Calculated properties

formula  functional  remark  energy of a surface-bond-breaking form relative to the ground-state intact form [eV]
a 6-atom W cluster on TiN(111), with a full layer of NH in the places of the next N  r2SCAN+rVV10  an idealized termination; this method missed its lab check; reactions weren't searched for, so a lower one may exist  -2.12
Pd_4/CH3–Si(111) (one CH3 on each top-layer Si atom)  r2SCAN+rVV10  this method missed its lab check; reactions weren't searched for, so a lower one may exist  -6.30
W_5 on single-layer WS2  r2SCAN+rVV10  this method missed its lab check; reactions weren't searched for, so a lower one may exist  -1.59
cluster of 4 rhodium atoms on a bare (10-10)-oriented wurtzite ZnO substrate  r2SCAN+rVV10  this method missed its lab check; reactions weren't searched for, so a lower one may exist  -0.02